Relaxed structures from a DFT study of a Si vacancy near the interface of Al2O3 on 4H-SiC(0001)

They can include metastable forms and reference structures, such as a clean host or a free molecule. Learned potentials proposed many of the starting structures, and made any amorphous part.

A periodic cell (Al50C75H4O81Si74, charge -3, net moment 1 μB), relaxed in r2SCAN:
284
Lattice="11.0974 0 0 -0.4268 11.0892 0 0.2194 0.2714 24.2736" pbc="T T T"
C 4.261 4.286 0.048
C 8.185 0.787 0.122
C 10.324 3.063 0.233
C 7.322 3.737 0.218
C 6.63 6.693 0.176
C 3.259 7.668 0.209
C 0.425 8.184 0.229
C 5.606 9.616 0.181
C 0.064 0.079 0.302
C 5.204 1.488 0.332
C 8.692 8.926 0.277
C 2.592 10.485 0.305
C 2.177 2.322 0.386
C 1.312 5.203 0.386
C 9.5 5.944 0.456
Si 6.49 0.243 0.804
Si 8.596 2.523 0.787
Si 5.564 3.316 0.788
Si 6.896 8.33 0.771
Si 9.011 10.673 0.846
Si 0.46 1.827 0.887
Si 2.736 4.067 0.946
Si 7.707 5.481 0.875
Si 1.702 6.972 0.882
Si 3.955 9.203 0.906
Si 0.882 9.88 0.886
Si 3.5 1.094 0.965
Si 9.9 7.68 0.994
Si 10.731 4.72 1.063
C 6.477 0.289 2.733
C 8.602 2.514 2.731
C 5.605 3.276 2.74
C 6.909 8.433 2.726
C 3.477 1.059 2.823
C 0.49 1.793 2.787
C 2.635 4.025 2.829
C 7.735 5.465 2.795
C 1.756 6.957 2.787
C 3.898 9.195 2.782
C 0.918 9.915 2.783
C 9.026 10.661 2.757
C 10.728 4.728 2.897
C 4.742 6.233 2.935
C 9.881 7.697 2.856
Si 6.881 2.038 3.344
Si 1.765 0.553 3.405
Si 9.869 1.298 3.387
Si 3.925 2.804 3.413
Si 0.939 3.51 3.442
Si 8.99 4.238 3.42
Si 5.993 5.023 3.368
Si 3.095 5.759 3.41
Si 8.146 7.191 3.4
Si 5.188 7.905 3.358
Si 2.201 8.675 3.401
Si 10.301 9.43 3.41
Si 7.316 10.142 3.369
Si 4.346 10.903 3.398
Si 0.07 6.471 3.456
C 1.766 0.549 5.309
C 9.875 1.294 5.301
C 6.887 2.024 5.277
C 3.908 2.778 5.321
C 0.92 3.5 5.336
C 9.016 4.238 5.324
C 6.046 4.973 5.316
C 3.018 5.727 5.342
C 0.057 6.468 5.345
C 8.158 7.205 5.314
C 5.189 7.98 5.311
C 2.197 8.68 5.313
C 10.304 9.433 5.312
C 7.32 10.16 5.288
C 4.329 10.908 5.303
Si 6.466 0.302 5.902
Si 3.478 1.052 5.915
Si 0.487 1.779 5.926
Si 8.582 2.518 5.915
Si 5.623 3.27 5.915
Si 2.624 4.012 5.938
Si 10.727 4.734 5.933
Si 7.73 5.474 5.923
Si 4.756 6.227 5.873
Si 1.768 6.952 5.947
Si 9.864 7.702 5.923
Si 6.879 8.442 5.924
Si 3.912 9.179 5.925
Si 0.919 9.91 5.923
Si 9.017 10.659 5.913
C 6.452 0.295 7.806
C 3.471 1.043 7.816
C 0.489 1.775 7.825
C 8.579 2.517 7.821
C 5.617 3.264 7.821
C 2.624 3.997 7.838
C 10.728 4.735 7.832
C 7.748 5.487 7.822
C 4.757 6.224 7.814
C 1.765 6.955 7.845
C 9.874 7.708 7.815
C 6.884 8.438 7.828
C 3.893 9.18 7.836
C 0.916 9.906 7.823
C 9.015 10.658 7.813
Si 8.146 0.788 8.435
Si 5.183 1.54 8.426
Si 2.201 2.275 8.447
Si 10.291 3.002 8.433
Si 4.337 4.5 8.436
Si 9.449 5.987 8.445
Si 8.586 8.93 8.444
Si 10.73 11.133 8.433
Si 7.318 3.777 8.452
Si 1.341 5.224 8.457
Si 6.463 6.707 8.453
Si 3.477 7.447 8.452
Si 0.482 8.179 8.453
Si 5.604 9.662 8.461
Si 2.617 10.413 8.453
C 8.124 0.781 10.341
C 5.18 1.549 10.308
C 10.277 2.987 10.324
C 4.334 4.488 10.347
C 9.466 6.001 10.325
C 8.581 8.937 10.331
C 10.731 11.118 10.327
C 2.203 2.279 10.369
C 7.327 3.795 10.382
C 1.336 5.207 10.373
C 6.473 6.701 10.355
C 3.463 7.443 10.366
C 0.488 8.166 10.357
C 5.592 9.656 10.382
C 2.613 10.424 10.369
Si 0.479 1.762 10.907
Si 8.559 2.501 10.896
Si 5.624 3.266 10.928
Si 10.7 4.727 10.944
Si 9.001 10.655 10.911
Si 6.41 0.297 10.985
Si 3.491 1.065 10.962
Si 2.631 4.004 10.95
Si 7.794 5.537 11.034
Si 4.769 6.218 10.954
Si 1.758 6.922 10.97
Si 9.865 7.722 10.966
Si 6.88 8.42 11.004
Si 3.882 9.165 10.964
Si 0.91 9.885 10.957
H 0.501 1.715 12.384
H 4.732 6.189 12.449
O 10.597 4.665 12.53
O 6.187 0.363 12.624
O 3.633 1.155 12.645
O 8.433 2.437 12.564
O 5.606 3.193 12.608
O 2.776 4.019 12.64
O 1.832 6.875 12.641
O 9.754 7.894 12.626
O 6.919 8.278 12.607
O 3.761 9.259 12.622
O 0.886 9.69 12.607
O 9.07 10.736 12.551
O 8.023 5.684 12.675
Al 4.25 10.834 13.485
Al 4.006 2.901 13.568
Al 9.341 4.132 13.644
Al 8.125 7.423 13.564
Al 9.561 1.061 13.748
Al 6.901 2.353 13.748
Al 2.005 8.496 13.683
Al 10.164 9.444 13.695
Al 2.547 5.431 13.934
O 10.314 2.639 14.134
O 10.479 11.137 14.409
O 7.959 1.029 14.61
O 5.122 1.936 14.644
O 7.728 3.77 14.588
O 8.7 8.905 14.621
O 2.712 10.152 14.6
O 3.93 4.397 14.742
O 2.875 7.092 14.736
O 0.467 8.775 14.782
O 2.027 1.701 14.867
Al 1.092 11.07 14.879
O 1.255 4.568 14.96
O 9.755 5.254 15.025
Al 0.695 2.819 15.052
O 5.162 10.436 15.123
O 7.606 6.818 15.23
Al 7.931 5.136 15.728
Al 6.675 11.182 15.781
Al 0.116 5.505 15.981
Al 3.828 9.61 16.067
Al 8.136 8.384 16.227
Al 4.726 1.398 16.267
Al 4.434 4.405 16.434
Al 2.828 7.168 16.497
O 10.951 2.401 16.623
O 0.961 6.903 16.617
Al 0.359 8.631 16.618
O 0.583 10.695 16.615
O 6.226 4.376 16.765
O 4.525 7.992 16.825
O 2.309 8.89 16.843
O 6.391 1.389 16.885
O 7.358 10.009 16.884
O 3.47 11.12 17.003
O 4.034 2.789 17.149
O 9.693 8.465 17.145
O 8.903 5.082 17.289
O 3.235 5.536 17.27
Al 0.231 0.969 17.581
O 0.34 4.709 17.627
Al 6.828 2.94 17.734
O 7.277 7.434 17.699
Al 10.03 3.578 17.754
Al 1.92 10.451 17.855
O 8.519 2.651 18.091
Al 5.617 7.768 18.225
O 1.858 1.106 18.355
Al 1.862 5.172 18.432
Al 8.635 6.477 18.359
O 9.641 11.231 18.514
Al 3.272 2.13 18.611
O 0.576 9.07 18.599
Al 7.119 10.302 18.677
O 5.529 9.484 18.859
Al 9.891 9.078 19.006
O 10.641 2.596 19.201
O 2.35 3.56 19.209
O 2.692 10.007 19.349
O 4.615 1.183 19.436
Al 9.129 1.451 19.399
O 6.118 3.463 19.369
O 9.827 7.225 19.404
O 7.384 0.797 19.501
O 5.345 6.458 19.512
O 8.164 9.27 19.584
O 8.134 5.472 19.723
O 1.656 6.448 19.665
Al 4.312 10.469 19.677
Al 1.761 8.411 19.838
Al 6.47 5.126 19.965
Al 0.983 2.844 20.141
Al 5.829 2.085 20.513
O 3.365 8.118 20.586
Al 9.411 6.28 20.93
O 10.167 9.732 20.876
O 1.473 1.344 21.008
Al 4.402 6.877 21.103
O 9.591 1.181 21.195
O 0.64 4.194 21.182
Al 1.495 5.811 21.442
Al 8.504 9.166 21.411
O 4.52 10.324 21.426
Al 11.115 0.254 21.496
O 3.372 5.444 21.542
O 1.332 9.097 21.505
O 4.32 2.509 21.568
O 8.229 7.393 21.622
O 11.012 6.852 21.72
O 7.161 2.34 21.782
O 6.447 5.154 21.758
O 5.694 7.884 21.844
O 7.263 10.363 21.944
O 9.239 4.691 22.002
Al 3.007 9.361 22.01
Al 2.891 1.422 22.165
Al 8.232 0.95 22.394
Al 7.626 3.983 22.548
Al 5.759 9.582 22.51
Al 3.873 4.035 22.626
Al 6.856 6.802 22.623
Al 0.008 8.485 22.587
Al 10.827 4.222 22.765
O 2.741 10.946 23.026
O 0.395 0.35 23.137
O 3.437 8.064 23.098
O 9.379 9.122 23.095
O 2.465 2.798 23.154
O 1.216 5.278 23.216
H 5.379 1.761 23.512
H 9.735 6.276 23.64

A periodic cell (Al50C75H4O81Si74, charge -3, net moment 1 μB), relaxed in r2SCAN:
284
Lattice="11.0974 0 0 -0.4268 11.0892 0 0.2194 0.2714 24.2736" pbc="T T T"
C 8.153 0.797 0.13
C 10.287 3.076 0.233
C 7.325 3.737 0.208
C 0.44 8.208 0.214
C 5.561 9.648 0.188
C 0.022 0.088 0.318
C 5.142 1.458 0.287
C 6.243 6.675 0.347
C 8.64 8.92 0.277
C 2.562 10.464 0.326
C 2.187 2.319 0.369
C 1.115 5.285 0.416
C 9.316 6.015 0.417
C 3.528 7.481 0.418
Si 5.545 3.279 0.62
Si 6.453 0.266 0.795
Si 8.576 2.523 0.79
Si 6.797 8.389 0.827
Si 0.442 1.849 0.867
Si 2.516 4.122 0.931
Si 7.584 5.466 0.892
Si 1.719 7.004 0.875
Si 3.921 9.218 0.949
Si 0.851 9.902 0.894
Si 8.966 10.684 0.858
Si 3.462 1.082 0.981
Si 10.573 4.769 1.047
Si 9.879 7.706 0.977
C 4.86 6.847 1.093
C 4.721 6.311 2.6
C 6.446 0.32 2.728
C 8.571 2.538 2.728
C 5.555 3.3 2.666
C 6.9 8.475 2.74
C 3.447 1.08 2.831
C 0.467 1.826 2.774
C 2.579 4.064 2.813
C 7.688 5.489 2.788
C 1.724 6.995 2.782
C 9.856 7.72 2.839
C 3.866 9.247 2.813
C 0.884 9.942 2.791
C 9 10.69 2.763
C 10.663 4.764 2.883
Si 6.841 2.072 3.313
Si 5.949 5.027 3.304
Si 3.053 5.789 3.347
Si 5.168 7.981 3.307
Si 1.734 0.583 3.405
Si 9.844 1.327 3.381
Si 3.885 2.834 3.371
Si 0.884 3.546 3.423
Si 8.948 4.254 3.421
Si 0.036 6.496 3.442
Si 8.129 7.223 3.394
Si 2.169 8.717 3.41
Si 10.271 9.457 3.409
Si 7.294 10.191 3.376
Si 4.321 10.946 3.412
C 5.984 5.031 5.247
C 1.738 0.58 5.304
C 9.851 1.326 5.294
C 6.856 2.062 5.256
C 3.878 2.809 5.286
C 0.889 3.538 5.32
C 8.978 4.268 5.317
C 3.039 5.777 5.274
C 0.038 6.494 5.33
C 8.138 7.233 5.299
C 5.163 7.988 5.272
C 2.171 8.714 5.311
C 10.277 9.459 5.307
C 7.293 10.193 5.285
C 4.309 10.94 5.306
Si 6.443 0.34 5.899
Si 3.452 1.083 5.903
Si 0.462 1.812 5.919
Si 8.552 2.545 5.908
Si 5.586 3.305 5.88
Si 2.606 4.046 5.9
Si 10.697 4.764 5.926
Si 7.694 5.509 5.898
Si 4.736 6.269 5.896
Si 1.753 6.986 5.92
Si 9.845 7.729 5.916
Si 6.856 8.469 5.905
Si 3.89 9.206 5.91
Si 0.891 9.942 5.92
Si 8.994 10.69 5.91
C 6.435 0.328 7.796
C 3.451 1.075 7.8
C 0.468 1.804 7.814
C 8.556 2.546 7.811
C 5.595 3.3 7.79
C 2.604 4.034 7.807
C 10.704 4.761 7.82
C 7.715 5.512 7.798
C 4.735 6.252 7.806
C 1.749 6.974 7.819
C 9.851 7.73 7.802
C 6.862 8.466 7.808
C 3.878 9.205 7.818
C 0.896 9.931 7.812
C 8.997 10.686 7.805
Si 8.13 0.816 8.429
Si 5.165 1.571 8.41
Si 2.182 2.307 8.43
Si 10.27 3.028 8.424
Si 7.294 3.803 8.443
Si 4.315 4.525 8.427
Si 1.319 5.249 8.447
Si 9.423 6.008 8.432
Si 6.444 6.738 8.444
Si 3.455 7.477 8.444
Si 0.463 8.2 8.438
Si 8.566 8.957 8.433
Si 5.588 9.693 8.449
Si 2.6 10.44 8.439
Si 10.713 11.159 8.427
C 8.116 0.805 10.332
C 5.166 1.575 10.289
C 10.262 3.007 10.309
C 4.317 4.511 10.337
C 9.442 6.019 10.311
C 6.453 6.729 10.338
C 3.446 7.469 10.349
C 0.472 8.182 10.336
C 8.566 8.958 10.317
C 10.721 11.138 10.318
C 2.19 2.304 10.35
C 7.306 3.816 10.373
C 1.318 5.226 10.366
C 5.584 9.684 10.364
C 2.599 10.444 10.35
Si 3.478 1.082 10.944
Si 0.468 1.784 10.895
Si 8.548 2.526 10.891
Si 5.606 3.285 10.933
Si 2.616 4.024 10.95
Si 10.676 4.745 10.938
Si 4.752 6.244 10.942
Si 3.876 9.192 10.95
Si 0.899 9.897 10.949
Si 8.993 10.675 10.907
Si 6.402 0.326 10.969
Si 7.769 5.562 11.029
Si 1.743 6.944 10.964
Si 9.849 7.739 10.954
Si 6.867 8.446 10.998
H 0.498 1.74 12.369
H 4.72 6.215 12.435
O 10.556 4.662 12.523
O 9.076 10.739 12.543
O 6.2 0.409 12.61
O 3.624 1.155 12.621
O 8.44 2.459 12.556
O 5.587 3.186 12.609
O 2.769 4.02 12.637
O 1.821 6.897 12.627
O 9.744 7.899 12.612
O 6.913 8.309 12.599
O 3.789 9.284 12.598
O 0.881 9.68 12.592
O 7.972 5.727 12.659
Al 4.269 10.849 13.49
Al 3.982 2.858 13.58
Al 8.106 7.426 13.558
Al 6.9 2.313 13.727
Al 9.353 4.071 13.664
Al 1.995 8.483 13.685
Al 10.178 9.421 13.7
Al 9.585 1.024 13.765
Al 2.562 5.396 13.956
O 10.336 2.601 14.141
O 10.505 11.108 14.41
O 7.975 0.996 14.592
O 5.106 1.857 14.627
O 7.731 3.742 14.579
O 8.702 8.898 14.622
O 2.719 10.125 14.572
O 2.886 7.056 14.726
O 2.054 1.691 14.835
O 3.939 4.351 14.75
O 0.471 8.748 14.779
Al 1.117 11.059 14.897
O 1.262 4.54 14.964
O 9.767 5.193 15.043
Al 0.716 2.791 15.067
O 5.207 10.367 15.088
O 7.638 6.795 15.233
Al 7.946 5.104 15.738
Al 6.702 11.137 15.769
Al 0.127 5.468 16.004
Al 3.857 9.562 16.029
Al 8.164 8.358 16.238
Al 4.759 1.375 16.29
Al 4.459 4.373 16.444
Al 2.839 7.132 16.496
O 11.001 2.362 16.639
O 0.969 6.873 16.609
Al 0.386 8.602 16.625
O 0.617 10.684 16.632
O 6.264 4.35 16.758
O 4.542 7.954 16.82
O 2.322 8.855 16.802
O 6.444 1.373 16.851
O 7.389 9.985 16.898
O 3.487 11.072 16.93
O 4.064 2.764 17.158
O 9.721 8.444 17.155
O 8.93 5.046 17.311
O 3.254 5.503 17.268
Al 0.3 0.959 17.65
Al 6.882 2.91 17.729
O 0.38 4.679 17.652
O 7.302 7.409 17.707
Al 10.083 3.538 17.778
Al 1.981 10.414 17.836
O 8.576 2.606 18.116
Al 5.63 7.715 18.225
O 1.946 1.055 18.39
Al 8.647 6.442 18.38
Al 1.914 5.119 18.465
O 0.613 9.014 18.623
O 9.712 11.172 18.56
Al 3.37 2.084 18.664
Al 7.146 10.248 18.695
O 5.578 9.411 18.887
Al 9.935 9.045 19.019
O 4.762 1.055 19.237
O 10.731 2.524 19.201
O 2.413 3.518 19.236
O 2.766 9.884 19.291
Al 9.186 1.401 19.418
O 6.173 3.404 19.36
O 9.826 7.205 19.434
O 7.433 0.752 19.522
O 5.345 6.41 19.518
O 8.214 9.252 19.63
O 1.731 6.39 19.708
Al 4.347 10.397 19.69
O 8.127 5.476 19.756
Al 1.826 8.371 19.87
Al 6.466 5.072 19.975
Al 1.061 2.8 20.182
Al 5.928 1.939 20.446
O 3.396 8.061 20.688
Al 9.424 6.264 20.962
O 10.228 9.666 20.959
O 1.52 1.305 21.06
O 9.639 1.134 21.203
O 0.682 4.158 21.205
Al 4.472 6.841 21.15
O 4.451 2.092 21.432
Al 8.519 9.156 21.448
O 4.519 10.25 21.441
Al 1.551 5.779 21.5
O 1.409 9.064 21.549
Al 10.746 11.323 21.515
O 11.034 6.85 21.727
O 7.249 2.329 21.757
O 6.497 5.197 21.771
O 3.432 5.5 21.788
O 8.296 7.371 21.789
O 5.803 7.89 21.818
O 9.251 4.666 21.998
O 7.279 10.359 21.969
Al 3.072 9.245 22.133
Al 3.042 1.367 22.15
Al 8.266 0.945 22.394
Al 7.618 3.96 22.524
Al 0.008 8.512 22.538
Al 5.767 9.581 22.515
Al 10.82 4.181 22.745
Al 6.858 6.783 22.673
O 9.375 9.174 23.13
O 2.758 10.868 23.074
O 0.372 0.363 23.166
O 2.709 2.77 23.18
Al 4.005 4.313 23.176
O 3.721 7.989 23.228
O 1.136 5.268 23.253
H 5.283 1.655 23.469
H 9.644 6.311 23.608

A periodic cell (Al50C75H4O81Si74), relaxed in r2SCAN:
284
Lattice="11.0974 0 0 -0.4268 11.0892 0 0.2194 0.2714 24.2736" pbc="T T T"
C 8.157 0.822 0.108
C 10.353 3.168 0.189
C 7.346 3.773 0.195
C 0.362 8.35 0.162
C 5.499 9.651 0.188
C 0.003 0.171 0.291
C 5.185 1.598 0.334
C 4.388 4.612 0.293
C 1.345 5.405 0.317
C 6.34 6.589 0.337
C 8.573 8.934 0.26
C 2.246 2.489 0.376
C 9.449 6.042 0.404
C 2.534 10.657 0.362
Si 6.457 0.311 0.802
Si 0.476 1.931 0.848
Si 8.623 2.562 0.768
Si 1.657 7.197 0.751
Si 6.791 8.375 0.795
Si 5.65 3.373 0.891
Si 7.705 5.471 0.915
Si 3.828 9.35 0.855
Si 0.82 10.02 0.915
Si 8.953 10.715 0.864
Si 3.498 1.221 1.014
Si 2.697 4.21 0.982
Si 10.732 4.841 1.021
C 5.182 5.801 1.041
Si 9.856 7.763 0.967
C 4.814 6.188 2.564
C 6.473 0.32 2.714
C 0.502 1.851 2.75
C 8.619 2.552 2.706
C 1.786 7.045 2.659
C 6.896 8.463 2.704
C 3.872 9.209 2.704
C 3.481 1.114 2.841
C 5.632 3.281 2.776
C 2.632 4.082 2.826
C 10.742 4.79 2.847
C 7.768 5.495 2.79
C 9.885 7.753 2.818
C 0.903 9.979 2.785
C 9.013 10.699 2.754
Si 3.1 5.818 3.329
Si 5.178 7.93 3.285
Si 1.762 0.613 3.412
Si 9.881 1.337 3.376
Si 6.91 2.05 3.361
Si 3.935 2.842 3.435
Si 0.932 3.562 3.431
Si 9.022 4.267 3.413
Si 6.052 5.011 3.361
Si 0.084 6.528 3.402
Si 8.165 7.228 3.392
Si 2.186 8.736 3.385
Si 10.292 9.481 3.414
Si 7.309 10.182 3.368
Si 4.347 10.936 3.377
C 3.072 5.784 5.25
C 5.182 7.959 5.22
C 1.769 0.591 5.296
C 9.885 1.328 5.28
C 6.902 2.049 5.27
C 3.918 2.813 5.314
C 0.929 3.543 5.311
C 9.03 4.27 5.302
C 6.047 5.017 5.28
C 0.084 6.508 5.291
C 8.173 7.236 5.285
C 2.197 8.719 5.275
C 10.305 9.468 5.296
C 7.317 10.184 5.267
C 4.335 10.923 5.271
Si 6.47 0.326 5.899
Si 3.483 1.077 5.907
Si 0.492 1.818 5.922
Si 8.597 2.548 5.916
Si 5.634 3.299 5.911
Si 2.639 4.052 5.91
Si 10.74 4.775 5.92
Si 7.746 5.508 5.912
Si 4.773 6.25 5.896
Si 1.788 6.994 5.911
Si 9.882 7.736 5.907
Si 6.884 8.46 5.891
Si 3.913 9.195 5.891
Si 0.918 9.95 5.914
Si 9.02 10.692 5.906
C 6.458 0.322 7.788
C 3.481 1.071 7.793
C 0.495 1.807 7.807
C 8.588 2.546 7.808
C 5.628 3.294 7.803
C 2.632 4.037 7.804
C 10.735 4.767 7.808
C 7.754 5.512 7.799
C 4.763 6.249 7.795
C 1.777 6.977 7.804
C 9.88 7.73 7.788
C 6.88 8.46 7.787
C 3.906 9.199 7.794
C 0.923 9.933 7.799
C 9.019 10.687 7.793
Si 8.153 0.816 8.43
Si 5.191 1.566 8.417
Si 2.208 2.306 8.428
Si 10.299 3.032 8.425
Si 4.344 4.523 8.429
Si 1.344 5.252 8.445
Si 9.455 6.011 8.436
Si 6.472 6.734 8.44
Si 3.481 7.475 8.437
Si 0.489 8.204 8.432
Si 8.588 8.956 8.421
Si 5.61 9.688 8.445
Si 2.627 10.438 8.433
Si 10.737 11.161 8.422
Si 7.328 3.803 8.451
C 8.13 0.804 10.332
C 5.186 1.573 10.293
C 2.21 2.304 10.344
C 10.283 3.01 10.308
C 4.34 4.511 10.332
C 9.467 6.02 10.313
C 6.474 6.727 10.329
C 3.466 7.468 10.34
C 0.491 8.187 10.329
C 8.582 8.958 10.303
C 2.621 10.445 10.342
C 10.738 11.141 10.31
C 7.333 3.816 10.375
C 1.336 5.227 10.359
C 5.596 9.681 10.359
Si 3.495 1.085 10.945
Si 0.486 1.786 10.895
Si 8.57 2.523 10.896
Si 5.63 3.287 10.923
Si 2.635 4.025 10.94
Si 10.696 4.744 10.946
Si 4.773 6.245 10.939
Si 9.865 7.742 10.947
Si 3.888 9.189 10.949
Si 0.918 9.905 10.94
Si 9.008 10.674 10.897
Si 6.415 0.319 10.977
Si 7.791 5.564 11.028
Si 1.759 6.944 10.952
Si 6.882 8.444 10.989
H 0.511 1.743 12.372
H 4.741 6.219 12.431
O 10.571 4.65 12.532
O 9.084 10.739 12.538
O 6.193 0.391 12.62
O 3.627 1.166 12.63
O 8.462 2.447 12.567
O 5.611 3.192 12.601
O 2.781 4.022 12.627
O 1.828 6.894 12.615
O 9.744 7.909 12.604
O 6.914 8.311 12.59
O 3.77 9.283 12.605
O 0.899 9.707 12.586
O 7.986 5.727 12.661
Al 8.101 7.424 13.548
Al 4.245 10.854 13.482
Al 4.022 2.89 13.556
Al 6.896 2.323 13.735
Al 9.358 4.061 13.666
Al 2.004 8.479 13.653
Al 10.142 9.437 13.67
Al 9.565 1.032 13.766
Al 2.543 5.387 13.944
O 10.328 2.596 14.189
O 10.464 11.1 14.438
O 7.956 1.008 14.611
O 5.109 1.906 14.649
O 7.72 3.744 14.583
O 8.681 8.903 14.616
O 2.71 10.117 14.608
O 3.915 4.345 14.746
O 2.86 7.045 14.727
O 0.456 8.756 14.733
O 2.03 1.621 14.928
Al 1.079 11.001 14.894
O 1.255 4.507 14.977
Al 0.715 2.752 15.105
O 9.743 5.191 15.059
O 7.624 6.804 15.24
O 5.121 10.471 15.159
Al 7.937 5.111 15.715
Al 6.671 11.171 15.787
Al 0.113 5.448 15.98
Al 3.789 9.579 16.069
Al 8.132 8.369 16.22
Al 4.709 1.298 16.264
Al 4.408 4.318 16.435
Al 2.802 7.117 16.488
Al 0.333 8.589 16.534
O 0.919 6.865 16.595
O 0.588 10.592 16.645
O 11.008 2.329 16.708
O 6.194 4.338 16.765
O 4.499 7.995 16.824
O 2.254 8.818 16.816
O 6.377 1.352 16.916
O 7.322 9.991 16.911
O 9.692 8.486 17.144
O 3.466 11.032 17.109
O 4.009 2.689 17.171
O 8.846 5.017 17.332
O 3.228 5.485 17.257
Al 0.268 0.848 17.598
O 0.323 4.685 17.648
Al 6.842 2.927 17.704
O 7.245 7.42 17.709
Al 10.039 3.526 17.787
Al 1.913 10.248 17.945
O 8.525 2.584 18.102
Al 5.595 7.793 18.197
Al 1.872 5.119 18.416
Al 8.551 6.412 18.373
O 1.861 0.898 18.493
Al 3.235 2.011 18.619
O 9.643 11.196 18.561
O 0.534 9.086 18.742
Al 7.066 10.33 18.686
Al 9.831 9.072 18.971
O 5.525 9.457 18.964
O 2.339 3.487 19.187
O 10.613 2.632 19.307
O 2.834 9.507 19.331
Al 9.16 1.44 19.436
O 6.1 3.444 19.353
O 9.728 7.22 19.4
O 7.329 0.824 19.568
O 4.529 1.072 19.601
O 1.78 6.453 19.625
O 5.225 6.53 19.552
O 8.117 9.298 19.599
O 7.997 5.523 19.791
Al 4.248 10.367 19.771
Al 6.343 5.114 19.979
Al 1.594 8.367 20.029
Al 0.981 2.905 20.199
Al 5.95 2.028 20.463
Al 9.346 6.358 20.941
O 10.089 9.637 20.965
O 1.542 1.451 21.111
Al 4.25 6.86 21.07
O 9.652 1.069 21.192
O 0.69 4.321 21.173
Al 1.605 5.957 21.448
Al 8.391 9.19 21.404
O 2.755 7.741 21.46
O 1.238 9.565 21.548
O 4.29 10.052 21.53
Al 10.837 11.264 21.469
O 4.536 2.557 21.642
O 3.483 5.338 21.556
O -0.048 7.056 21.627
O 8.089 7.402 21.729
O 7.284 2.362 21.759
O 6.358 5.103 21.82
O 7.135 10.378 21.933
O 9.257 4.792 21.996
O 5.435 7.803 22.015
Al 3.047 1.544 22.139
Al 8.289 0.936 22.376
Al 2.784 9.351 22.412
Al 7.685 3.98 22.511
Al 10.957 8.7 22.495
Al 5.68 9.567 22.534
Al 4.133 4.129 22.689
Al 10.864 4.326 22.716
Al 6.709 6.759 22.669
O 9.23 9.167 23.113
O 2.73 11.09 23.119
O 0.268 0.291 23.15
O 2.722 2.938 23.179
O 1.229 5.41 23.187
H 5.385 1.858 23.514
H 9.697 6.363 23.589
O 3.252 8.356 24.204
